Relaxed structures from a DFT study of these cases:
- P on Si's site with added H near the interface of nitrided SiO2 on the polar faces of 4H-SiC
- P on Si's site near the interface of nitrided SiO2 on the polar faces of 4H-SiC

They can include metastable forms and reference structures, such as a clean host or a free molecule. Learned potentials proposed many of the starting structures, and made any amorphous part.

A periodic cell (C83H4N13O62PSi121, charge +1, net moment 1 μB), relaxed in r2SCAN:
284
Lattice="11.0972 0 0 -0.4268 11.089 0 -0.4669 -0.38 26.8402" pbc="T T T"
C 7.985 0.696 0.536
C 2.022 2.054 0.694
C 6.341 6.51 0.733
C 3.283 7.288 0.662
C 0.205 7.945 0.67
C 10.122 2.932 0.773
C 1.211 5.053 0.835
N 5.409 9.57 0.841
N 5.01 1.371 0.9
N 4.193 4.278 0.944
N 8.374 8.782 0.882
N 2.451 10.254 0.92
N 10.541 10.966 0.892
N 7.098 3.596 0.95
N 9.241 5.817 0.989
Si 5.028 7.857 1.237
Si 7.104 10.007 1.238
Si 1.575 0.323 1.34
Si 9.724 1.131 1.291
Si 6.683 1.894 1.334
Si 3.761 2.579 1.321
Si 1.994 8.556 1.298
Si 10.045 9.284 1.284
Si 4.141 10.756 1.335
Si 0.753 3.326 1.388
Si 8.775 4.128 1.411
Si 5.846 4.765 1.401
Si 2.944 5.512 1.377
Si -0.168 6.241 1.435
Si 8.045 7.071 1.388
C 1.577 0.376 3.24
C 9.68 1.128 3.205
C 6.708 1.851 3.235
C 3.721 2.578 3.221
C 4.996 7.783 3.155
C 1.993 8.51 3.197
C 10.125 9.234 3.208
C 7.128 10.025 3.177
C 4.143 10.73 3.234
C 0.729 3.325 3.256
C 8.829 4.081 3.289
C 5.863 4.811 3.268
C 2.88 5.562 3.264
C -0.135 6.277 3.288
C 7.976 7.051 3.271
Si 2.442 3.788 3.831
Si 4.619 6.072 3.825
Si 1.562 6.81 3.833
Si 6.697 8.294 3.845
Si 3.711 9.003 3.837
Si 8.835 10.481 3.836
Si 6.276 0.134 3.865
Si 3.288 0.863 3.869
Si 0.294 1.599 3.864
Si 8.404 2.347 3.878
Si 5.423 3.083 3.876
Si 10.545 4.554 3.901
Si 7.556 5.321 3.909
Si 9.685 7.533 3.896
Si 0.721 9.74 3.863
C 2.433 3.787 5.716
C 4.618 6.071 5.711
C 1.557 6.817 5.726
C 6.275 0.132 5.776
C 3.293 0.87 5.779
C 0.296 1.604 5.769
C 8.408 2.345 5.78
C 5.42 3.089 5.786
C 10.554 4.559 5.8
C 7.553 5.314 5.8
C 9.688 7.527 5.792
C 6.691 8.276 5.765
C 3.711 8.997 5.76
C 0.733 9.739 5.782
C 8.836 10.472 5.752
Si 2.869 5.557 5.918
Si 1.585 0.381 6.378
Si 9.683 1.102 6.385
Si 6.701 1.854 6.408
Si 3.717 2.597 6.388
Si 0.74 3.324 6.382
Si 8.832 4.077 6.401
Si 5.843 4.818 6.412
Si -0.125 6.296 6.403
Si 7.973 7.043 6.415
Si 4.99 7.778 6.408
Si 2.015 8.509 6.416
Si 10.12 9.251 6.408
Si 7.128 9.991 6.399
Si 4.144 10.721 6.401
H 3.039 5.588 7.545
C 1.6 0.426 8.3
C 9.685 1.101 8.274
C 6.691 1.864 8.306
C 3.674 2.598 8.313
C 0.787 3.303 8.305
C 8.84 4.083 8.28
C 5.83 4.811 8.316
C -0.115 6.293 8.29
C 7.983 7.038 8.316
C 4.985 7.767 8.315
C 2.009 8.512 8.329
C 10.132 9.262 8.31
C 7.127 9.99 8.301
C 4.139 10.723 8.309
C 2.893 5.572 8.656
Si 7.976 0.623 8.94
P 2.035 2.085 8.895
Si 10.086 2.822 8.882
Si 7.132 3.59 8.944
Si 9.271 5.803 8.942
Si 8.414 8.77 8.947
Si -0.131 -0.102 8.951
Si 4.996 1.349 8.953
Si 1.15 5.097 8.976
Si 6.268 6.543 8.959
Si 0.299 8.018 8.966
Si 5.424 9.488 8.954
Si 2.445 10.234 8.971
Si 4.171 4.312 9.065
Si 3.304 7.329 9.061
C 2.036 2.086 10.701
C 10.084 2.834 10.727
C -0.113 -0.096 10.85
C 7.986 0.633 10.838
C 4.988 1.361 10.844
C 7.14 3.597 10.84
C 1.144 5.109 10.821
C 9.27 5.803 10.846
C 8.414 8.779 10.843
C 4.166 4.314 10.94
C 6.269 6.543 10.861
C 3.286 7.299 10.943
C 0.282 8.017 10.879
C 5.416 9.484 10.858
C 2.422 10.236 10.878
Si 0.711 3.345 11.186
Si 1.581 0.383 11.517
Si 9.703 1.142 11.458
Si 6.701 1.873 11.458
Si 3.721 2.594 11.501
Si 8.863 4.067 11.456
Si 5.881 4.822 11.527
Si 2.846 5.546 11.544
Si -0.133 6.282 11.533
Si 7.987 7.048 11.458
Si 4.995 7.76 11.544
Si 1.98 8.505 11.536
Si 10.115 9.276 11.497
Si 7.12 9.998 11.473
Si 4.143 10.72 11.486
C 0.749 3.3 12.903
C 6.683 1.881 13.324
C 8 7.056 13.322
C 9.725 1.167 13.351
C 3.682 2.595 13.395
C 8.906 4.046 13.372
C 5.914 4.83 13.431
C 1.964 8.489 13.409
C 10.111 9.31 13.404
C 7.111 10.007 13.358
C 4.138 10.707 13.37
C 1.593 0.414 13.5
C 2.827 5.499 13.474
C -0.128 6.25 13.477
C 4.977 7.723 13.459
Si 0.356 1.825 13.931
Si 8.405 2.356 13.946
Si 2.216 3.728 13.928
Si -0.369 4.373 13.924
Si 6.256 0.157 13.969
Si 3.334 0.876 14.034
Si 5.426 3.123 14.017
Si 7.671 5.33 13.955
Si 9.676 7.582 13.988
Si 6.707 8.264 14.008
Si 3.685 8.983 13.964
Si 8.802 10.55 13.968
Si 4.559 5.963 14.097
Si 1.568 6.735 14.123
Si 0.713 9.741 14.101
C 0.731 3.288 15.223
H 6.735 8.267 15.487
O 8.386 2.19 15.583
O 7.969 5.447 15.564
O 3.484 8.961 15.585
O 8.553 10.74 15.599
N 6.3 0.408 15.709
O 3.634 0.956 15.656
O 4.558 5.682 15.732
N 9.503 7.781 15.694
N 5.368 3.097 15.772
N 0.728 9.443 15.846
N 1.639 6.813 15.892
Si 7.921 0.753 16.22
Si 5.053 1.457 16.322
H 0.708 3.269 16.311
Si 2.131 8.458 16.33
Si 8.998 6.321 16.462
O 10.374 5.45 16.714
Si -0.631 8.785 16.728
Si 5.017 4.491 16.764
Si 0.619 6.268 17.206
O 6.14 5.157 17.732
O 0.029 7.695 17.748
O 7.912 0.87 17.795
O 8.233 6.768 17.78
O 9.734 9.693 17.845
O 4.903 1.513 17.935
O 3.915 3.929 17.851
O 2.586 8.448 17.854
Si 6.881 6.341 18.547
O 1.174 5.663 18.622
O 5.96 7.667 18.698
O 0.302 0.634 18.821
Si 3.998 2.592 18.78
O 2.517 1.994 18.999
Si 10.012 10.474 19.231
Si 7.623 0.388 19.305
O 6.042 10.331 19.344
Si 2.476 8.859 19.4
O 2.098 10.43 19.431
Si 1.725 0.741 19.596
O 9.017 -0.213 19.816
Si 5.546 8.826 19.756
O 7.439 5.8 19.954
Si 0.69 6.374 20.042
O 3.959 8.763 20.019
O 10.149 6.213 20.122
O 1.438 7.834 20.119
O 7.404 1.741 20.156
O 4.643 2.823 20.231
O -0.377 9.796 20.559
Si 8.814 5.519 20.764
O 8.936 3.892 20.886
O 1.385 0.87 21.189
O 6.243 8.425 21.152
Si 7.927 2.708 21.36
O 1.199 5.63 21.392
Si 5.138 2.618 21.753
Si 0.201 10.657 21.833
O 6.559 3.38 21.936
O 5.435 1.069 22.15
O 8.582 6.154 22.223
O 7.573 10.428 22.161
O 8.669 1.826 22.505
Si 6.597 9.198 22.509
O 10.517 0 22.789
O 3.985 3.118 22.755
O 1.268 9.889 22.784
Si 8.966 0.313 23.002
Si 1.299 5.775 22.992
O 5.289 9.796 23.242
O 2.359 6.917 23.421
Si 5.27 0.229 23.523
Si 7.726 6.616 23.489
O 7.333 8.17 23.472
O 1.829 4.371 23.564
O 6.392 5.709 23.646
O -0.093 6.132 23.723
O 3.709 0.227 23.861
Si 3.186 3.658 24.038
Si 2.033 10.35 24.142
O 8.617 -0.002 24.572
O 4.592 7.314 24.708
O 6.129 0.854 24.771
O 4.202 4.675 24.784
Si 5.299 5.856 24.815
O 8.629 6.527 24.808
Si 2.993 7.522 24.768
O 2.574 9.055 24.922
O 1.495 0.119 25.109
O 2.649 2.525 25.066
Si 10.121 6.046 25.075
O -0.062 2.15 25.187
O 8.256 2.362 25.329
O 9.978 4.463 25.443
Si 7.591 0.858 25.496
Si 1.416 1.642 25.654
Si 9.723 2.904 25.79
O 2.506 6.698 26.092
O -0.296 7.141 26.105
O 6.147 5.849 26.19
H 0.783 4.678 26.585

A periodic cell (C83H4N13O62PSi121, charge +1, net moment 1 μB), relaxed in r2SCAN:
284
Lattice="11.0972 0 0 -0.4268 11.089 0 -0.4669 -0.38 26.8402" pbc="T T T"
C 7.984 0.703 0.545
C 2.025 2.06 0.712
C 3.284 7.29 0.692
C 0.206 7.949 0.686
C 10.127 2.941 0.795
C 6.34 6.514 0.755
N 5.005 1.378 0.924
C 1.214 5.059 0.864
N 8.374 8.787 0.892
N 5.405 9.567 0.868
N 2.449 10.252 0.943
N 10.542 10.972 0.9
N 7.093 3.608 0.976
N 4.192 4.285 0.974
N 9.248 5.824 1.01
Si 7.103 10.01 1.25
Si 9.726 1.137 1.302
Si 6.68 1.902 1.348
Si 5.026 7.853 1.273
Si 1.992 8.553 1.326
Si 10.045 9.29 1.292
Si 1.575 0.326 1.353
Si 3.756 2.588 1.351
Si 0.762 3.332 1.417
Si 8.775 4.135 1.425
Si 5.841 4.777 1.434
Si 2.944 5.517 1.419
Si 8.047 7.077 1.402
Si 4.139 10.758 1.355
Si -0.16 6.25 1.462
C 1.577 0.38 3.249
C 9.681 1.134 3.214
C 6.707 1.857 3.246
C 4.993 7.773 3.196
C 1.991 8.502 3.229
C 10.126 9.24 3.214
C 7.128 10.029 3.186
C 4.142 10.733 3.248
C 3.713 2.59 3.255
C 0.745 3.334 3.29
C 8.829 4.087 3.299
C 5.854 4.826 3.306
C 2.882 5.566 3.292
C -0.121 6.287 3.319
C 7.979 7.057 3.281
Si 8.836 10.487 3.841
Si 6.276 0.139 3.873
Si 3.287 0.868 3.88
Si 0.297 1.605 3.874
Si 8.404 2.352 3.885
Si 5.423 3.088 3.896
Si 2.454 3.829 3.894
Si 10.546 4.559 3.911
Si 7.556 5.328 3.919
Si 4.583 6.064 3.9
Si 1.59 6.79 3.896
Si 9.688 7.539 3.903
Si 6.698 8.298 3.856
Si 3.711 9.006 3.857
Si 0.721 9.742 3.871
C 6.275 0.137 5.781
C 3.291 0.87 5.784
C 0.296 1.606 5.774
C 8.407 2.349 5.785
C 5.426 3.09 5.8
C 2.462 3.824 5.781
C 10.533 4.56 5.799
C 7.555 5.323 5.806
C 4.583 6.065 5.792
C 1.591 6.813 5.788
C 9.686 7.541 5.794
C 6.695 8.282 5.77
C 3.713 9.005 5.772
C 0.727 9.747 5.784
C 8.834 10.48 5.754
Si 1.582 0.383 6.378
Si 9.683 1.108 6.387
Si 6.703 1.856 6.412
Si 3.721 2.592 6.391
Si 0.744 3.332 6.391
Si 8.824 4.079 6.405
Si 5.849 4.825 6.418
Si 2.877 5.569 6.411
Si -0.129 6.307 6.411
Si 7.977 7.051 6.415
Si 4.996 7.785 6.413
Si 2.011 8.525 6.418
Si 10.115 9.261 6.407
Si 7.128 9.997 6.401
Si 4.145 10.726 6.405
H 1.154 5.065 7.044
C 1.6 0.421 8.298
C 9.681 1.103 8.273
C 6.692 1.866 8.307
C 3.673 2.586 8.308
C 0.777 3.267 8.319
C 8.84 4.085 8.282
C 5.846 4.811 8.311
C 2.905 5.578 8.309
C -0.148 6.32 8.304
C 7.98 7.045 8.313
C 4.995 7.781 8.309
C 2.003 8.527 8.322
C 10.128 9.271 8.306
C 7.127 9.995 8.301
C 4.141 10.727 8.309
Si -0.133 -0.097 8.947
Si 7.975 0.626 8.938
P 2.033 2.074 8.894
Si 10.081 2.819 8.883
Si 7.134 3.591 8.942
Si 1.179 5.106 8.885
Si 9.261 5.807 8.944
Si 6.27 6.548 8.948
Si 8.412 8.775 8.944
Si 5.426 9.494 8.95
Si 4.997 1.351 8.95
Si 4.145 4.342 8.966
Si 3.296 7.297 8.966
Si 0.293 8.032 8.963
Si 2.447 10.237 8.966
C 2.037 2.082 10.693
C 10.079 2.838 10.724
C -0.113 -0.091 10.844
C 7.986 0.636 10.835
C 4.99 1.368 10.837
C 7.136 3.6 10.834
C 1.165 5.116 10.753
C 9.269 5.804 10.842
C 6.273 6.548 10.843
C 8.414 8.783 10.837
C 5.414 9.488 10.85
C 4.147 4.334 10.863
C 3.279 7.278 10.87
C 0.28 8.026 10.867
C 2.425 10.237 10.869
Si 0.715 3.356 11.15
Si 7.988 7.052 11.448
Si 1.583 0.384 11.508
Si 9.703 1.146 11.453
Si 6.702 1.877 11.453
Si 3.719 2.61 11.466
Si 8.859 4.07 11.451
Si 5.869 4.828 11.491
Si 2.844 5.549 11.503
Si -0.124 6.285 11.498
Si 4.987 7.756 11.505
Si 1.984 8.498 11.501
Si 10.114 9.282 11.489
Si 7.119 10.001 11.466
Si 4.143 10.727 11.476
C 0.748 3.319 12.871
C 9.725 1.173 13.345
C 6.684 1.886 13.317
C 7.998 7.061 13.31
C 3.684 2.61 13.364
C 8.904 4.051 13.365
C 5.905 4.835 13.4
C 2.826 5.507 13.435
C -0.125 6.254 13.448
C 4.969 7.727 13.424
C 1.969 8.49 13.379
C 10.112 9.316 13.393
C 7.11 10.012 13.351
C 4.138 10.715 13.36
C 1.594 0.422 13.485
Si 0.359 1.839 13.904
Si 8.405 2.361 13.941
Si 2.217 3.739 13.896
Si -0.369 4.383 13.902
Si 7.665 5.335 13.939
Si 3.685 8.986 13.943
Si 6.256 0.163 13.961
Si 3.336 0.889 14.012
Si 5.424 3.131 13.999
Si 9.676 7.586 13.971
Si 6.699 8.267 13.987
Si 8.802 10.555 13.961
Si 4.554 5.968 14.068
Si 1.568 6.738 14.098
Si 0.717 9.744 14.081
C 0.739 3.3 15.193
O 7.957 5.457 15.549
H 6.709 8.261 15.467
O 3.634 0.976 15.634
O 8.387 2.195 15.577
O 3.487 8.954 15.563
O 8.551 10.744 15.592
N 6.298 0.415 15.701
O 4.55 5.686 15.704
N 9.503 7.785 15.678
N 5.366 3.109 15.754
N 0.736 9.438 15.824
N 1.637 6.806 15.871
Si 7.92 0.758 16.214
Si 5.052 1.47 16.307
H 0.72 3.278 16.281
Si 2.135 8.449 16.311
Si 8.991 6.326 16.446
Si 5.011 4.503 16.747
O 10.367 5.452 16.698
Si -0.625 8.787 16.712
Si 0.616 6.264 17.191
O 6.13 5.177 17.715
O 0.032 7.694 17.728
O 7.91 0.873 17.789
O 3.914 3.937 17.838
O 8.229 6.777 17.765
O 2.593 8.435 17.834
O 9.756 9.701 17.835
O 4.901 1.524 17.919
Si 6.878 6.352 18.537
O 1.164 5.662 18.613
O 5.959 7.678 18.696
O 0.285 0.653 18.832
Si 3.994 2.598 18.768
O 2.513 1.998 18.98
Si 10.011 10.477 19.229
Si 7.619 0.388 19.297
O 6.027 10.343 19.337
Si 2.471 8.861 19.377
O 2.081 10.429 19.389
Si 1.722 0.746 19.583
O 9.004 -0.236 19.802
Si 5.538 8.837 19.753
O 7.438 5.807 19.942
Si 0.685 6.378 20.035
O 3.949 8.774 20.008
O 10.144 6.217 20.119
O 1.43 7.84 20.1
O 7.409 1.74 20.152
O 4.632 2.819 20.225
O -0.377 9.808 20.563
Si 8.808 5.523 20.76
O 8.93 3.896 20.878
O 1.411 0.867 21.183
O 6.232 8.442 21.151
Si 7.921 2.713 21.356
O 1.197 5.65 21.394
Si 5.129 2.622 21.749
Si 0.207 10.67 21.835
O 6.55 3.387 21.921
O 5.432 1.075 22.154
O 8.573 6.149 22.223
O 7.586 10.43 22.165
O 8.655 1.837 22.509
Si 6.601 9.206 22.51
O 10.522 0.033 22.782
O 3.983 3.124 22.756
O 1.262 9.899 22.797
Si 8.968 0.326 23.005
Si 1.296 5.782 22.998
O 5.3 9.807 23.252
O 2.355 6.919 23.443
Si 5.272 0.238 23.53
Si 7.726 6.616 23.494
O 7.333 8.169 23.466
O 1.828 4.374 23.558
O 6.394 5.709 23.666
O -0.096 6.133 23.732
O 3.712 0.228 23.871
Si 3.184 3.664 24.04
Si 2.033 10.355 24.155
O 8.62 0.011 24.575
O 4.591 7.319 24.717
O 6.132 0.867 24.777
O 4.197 4.681 24.788
Si 5.297 5.861 24.831
O 8.632 6.533 24.813
Si 2.992 7.525 24.79
O 2.57 9.059 24.936
O 1.501 0.127 25.126
O 2.648 2.534 25.073
Si 10.124 6.053 25.088
O -0.058 2.158 25.206
O 8.261 2.371 25.351
Si 7.594 0.867 25.505
O 9.983 4.471 25.463
Si 1.421 1.651 25.67
Si 9.73 2.912 25.811
O 2.516 6.702 26.12
O -0.291 7.145 26.12
O 6.136 5.852 26.21
H 0.79 4.687 26.613

A periodic cell (C83H4N13O62PSi121, charge +1, net moment 1 μB), relaxed in r2SCAN:
284
Lattice="11.0972 0 0 -0.4268 11.089 0 -0.4669 -0.38 26.8402" pbc="T T T"
C 7.996 0.705 0.539
C 2.036 2.062 0.712
C 6.352 6.521 0.746
C 3.295 7.292 0.691
C 0.217 7.951 0.684
C 10.14 2.942 0.793
N 5.016 1.382 0.921
C 1.226 5.061 0.863
N 8.386 8.792 0.885
N 5.416 9.572 0.865
N 2.46 10.253 0.943
N 10.555 10.974 0.897
N 7.107 3.613 0.968
N 4.204 4.289 0.97
N 9.261 5.828 1.006
Si 7.114 10.013 1.245
Si 9.739 1.138 1.298
Si 6.694 1.905 1.338
Si 5.037 7.857 1.27
Si 2.003 8.554 1.326
Si 10.057 9.292 1.289
Si 1.588 0.328 1.352
Si 3.768 2.593 1.351
Si 0.774 3.334 1.418
Si 8.789 4.139 1.422
Si 5.854 4.785 1.422
Si 2.955 5.519 1.42
Si 8.06 7.082 1.395
Si 4.15 10.762 1.353
Si -0.147 6.252 1.461
C 1.59 0.382 3.25
C 9.695 1.135 3.209
C 6.727 1.858 3.231
C 5.003 7.778 3.194
C 2.002 8.501 3.23
C 10.137 9.242 3.21
C 7.139 10.032 3.182
C 4.153 10.738 3.247
C 3.729 2.597 3.256
C 0.757 3.336 3.292
C 8.845 4.092 3.296
C 5.87 4.839 3.289
C 2.893 5.567 3.294
C -0.108 6.289 3.318
C 7.992 7.064 3.274
Si 8.846 10.488 3.838
Si 6.288 0.145 3.869
Si 3.3 0.875 3.88
Si 0.309 1.606 3.871
Si 8.421 2.356 3.877
Si 5.453 3.099 3.871
Si 2.466 3.833 3.903
Si 10.56 4.563 3.917
Si 7.571 5.336 3.909
Si 4.595 6.068 3.895
Si 1.602 6.791 3.903
Si 9.701 7.541 3.899
Si 6.709 8.301 3.851
Si 3.72 9.01 3.857
Si 0.732 9.742 3.868
C 6.285 0.143 5.778
C 3.304 0.887 5.789
C 0.306 1.605 5.775
C 8.43 2.354 5.776
C 5.477 3.109 5.752
C 2.464 3.833 5.801
C 10.566 4.565 5.81
C 7.577 5.333 5.793
C 4.59 6.067 5.789
C 1.597 6.796 5.8
C 9.701 7.537 5.791
C 6.703 8.284 5.767
C 3.718 9.01 5.772
C 0.736 9.744 5.779
C 8.842 10.478 5.752
Si 1.592 0.382 6.367
Si 9.69 1.105 6.383
Si 6.728 1.864 6.401
Si 3.787 2.621 6.353
Si 0.751 3.323 6.382
Si 8.841 4.087 6.397
Si 5.875 4.838 6.404
Si 2.886 5.569 6.408
Si -0.116 6.304 6.408
Si 7.99 7.056 6.41
Si 5.002 7.789 6.41
Si 2.017 8.52 6.418
Si 10.121 9.257 6.404
Si 7.132 9.999 6.399
Si 4.151 10.734 6.404
C 3.982 2.689 8.203
C 1.546 0.335 8.275
C 9.675 1.092 8.269
C 6.743 1.865 8.298
C 0.689 3.317 8.295
C 8.815 4.1 8.275
C 5.882 4.858 8.299
C 2.88 5.563 8.295
C -0.125 6.294 8.291
C 7.989 7.051 8.309
C 4.99 7.784 8.308
C 2.001 8.526 8.324
C 10.106 9.239 8.304
C 7.121 9.992 8.3
C 4.137 10.741 8.309
H 2.967 2.424 8.518
Si 7.983 0.62 8.933
Si 5.058 1.362 8.929
Si 10.022 2.829 8.882
Si 7.129 3.605 8.934
Si 4.198 4.385 8.939
Si 1.177 5.1 8.91
Si 9.265 5.808 8.938
Si 6.285 6.567 8.943
Si 8.4 8.767 8.944
Si 5.416 9.497 8.947
Si 3.287 7.289 8.959
Si 0.289 8.017 8.958
Si 2.443 10.238 8.972
Si 10.493 10.947 8.951
P 1.452 1.901 9.085
C 10.049 2.842 10.73
C 7.972 0.634 10.834
C 4.98 1.367 10.821
C 1.969 2.062 10.751
C 7.12 3.603 10.832
C 4.135 4.338 10.844
C 1.153 5.111 10.765
C 9.259 5.804 10.842
C 6.263 6.551 10.841
C 8.397 8.778 10.839
C 5.399 9.488 10.849
C -0.138 -0.11 10.854
C 3.268 7.275 10.867
C 0.267 8.02 10.868
C 2.406 10.241 10.876
Si 0.666 3.375 11.195
Si 6.688 1.879 11.448
Si 3.706 2.609 11.434
Si 9.684 1.142 11.458
Si 8.836 4.075 11.459
Si 5.854 4.83 11.487
Si 2.837 5.547 11.503
Si -0.139 6.285 11.507
Si 7.974 7.05 11.451
Si 4.975 7.756 11.503
Si 1.971 8.495 11.501
Si 10.095 9.268 11.497
Si 7.104 10 11.466
Si 4.131 10.73 11.472
Si 1.548 0.357 11.555
C 0.717 3.326 12.905
C 6.667 1.886 13.314
C 3.663 2.607 13.346
C 7.983 7.06 13.314
C 9.708 1.172 13.352
C 8.884 4.053 13.375
C 5.888 4.836 13.397
C 2.813 5.504 13.436
C 4.954 7.726 13.422
C 1.954 8.487 13.381
C 10.095 9.31 13.402
C 7.094 10.011 13.351
C 4.123 10.715 13.357
C 1.571 0.414 13.511
C -0.141 6.254 13.458
Si 0.337 1.837 13.928
Si 8.386 2.361 13.944
Si 2.202 3.738 13.903
Si -0.392 4.389 13.932
Si 7.645 5.335 13.944
Si 3.67 8.986 13.942
Si 6.24 0.163 13.959
Si 3.321 0.888 14.01
Si 5.404 3.131 13.99
Si 9.659 7.583 13.98
Si 6.683 8.266 13.987
Si 8.786 10.552 13.965
Si 4.539 5.968 14.069
Si 1.555 6.735 14.101
Si 0.701 9.734 14.095
C 0.728 3.297 15.219
H 6.693 8.261 15.468
O 3.62 0.981 15.63
O 8.368 2.192 15.581
O 7.938 5.457 15.555
O 3.473 8.952 15.563
O 8.535 10.74 15.596
N 6.282 0.415 15.698
N 5.348 3.111 15.747
O 4.541 5.69 15.706
N 9.488 7.781 15.687
N 0.724 9.428 15.835
N 1.626 6.799 15.873
Si 7.903 0.754 16.215
Si 5.039 1.472 16.303
H 0.719 3.271 16.308
Si 2.126 8.441 16.316
Si 8.975 6.323 16.453
Si 4.999 4.504 16.745
O 10.352 5.448 16.7
Si -0.636 8.779 16.721
Si 0.605 6.256 17.193
O 6.12 5.173 17.717
O 0.021 7.685 17.735
O 7.895 0.866 17.79
O 3.903 3.937 17.837
O 8.217 6.773 17.774
O 2.589 8.423 17.838
O 9.746 9.695 17.842
O 4.894 1.526 17.916
Si 6.866 6.346 18.544
O 1.157 5.654 18.613
O 5.947 7.671 18.705
O 0.28 0.651 18.831
Si 3.987 2.598 18.767
O 2.507 1.995 18.975
Si 10.005 10.476 19.233
Si 7.611 0.384 19.3
O 6.022 10.336 19.343
Si 2.464 8.855 19.378
O 2.073 10.424 19.38
Si 1.718 0.742 19.579
O 9 -0.233 19.804
Si 5.53 8.832 19.761
O 7.429 5.799 19.947
Si 0.68 6.372 20.035
O 3.94 8.772 20.014
O 10.139 6.21 20.116
O 1.423 7.835 20.101
O 7.4 1.738 20.151
O 4.627 2.816 20.223
O -0.38 9.808 20.565
Si 8.804 5.517 20.76
O 8.928 3.89 20.876
O 1.413 0.864 21.179
O 6.224 8.437 21.159
Si 7.916 2.71 21.354
O 1.194 5.644 21.393
Si 5.127 2.62 21.746
Si 0.209 10.669 21.835
O 6.547 3.387 21.918
O 5.433 1.074 22.153
O 8.579 6.146 22.222
O 7.591 10.423 22.16
O 8.651 1.832 22.505
Si 6.604 9.203 22.514
O 10.525 0.036 22.781
O 3.981 3.124 22.752
O 1.265 9.901 22.797
Si 8.97 0.322 23
Si 1.298 5.781 22.996
O 5.308 9.81 23.259
O 2.357 6.919 23.439
Si 5.278 0.24 23.533
Si 7.733 6.613 23.495
O 7.34 8.167 23.467
O 1.83 4.374 23.56
O 6.399 5.708 23.659
O -0.093 6.135 23.73
O 3.718 0.227 23.873
Si 3.188 3.665 24.04
Si 2.038 10.354 24.155
O 8.622 0.007 24.569
O 4.594 7.32 24.704
O 6.139 0.875 24.776
O 4.204 4.682 24.784
Si 5.302 5.863 24.823
O 8.638 6.53 24.813
Si 2.996 7.523 24.786
O 2.573 9.056 24.933
O 1.508 0.127 25.128
O 2.658 2.534 25.073
Si 10.131 6.053 25.088
O -0.047 2.158 25.203
O 8.275 2.37 25.346
Si 7.603 0.868 25.501
O 9.994 4.471 25.462
Si 1.431 1.651 25.671
Si 9.742 2.912 25.81
O 2.527 6.701 26.118
O -0.282 7.146 26.118
O 6.145 5.864 26.2
H 0.802 4.687 26.613
